At the HSE06 hybrid DFT level, Zn2Ge2SbAs3 (#5) shows an energy of mixing ΔE_mix (reference states: ZnGeAs2 and ZnGeSb2, both in space group I-42d) of 16.97 meV per atom.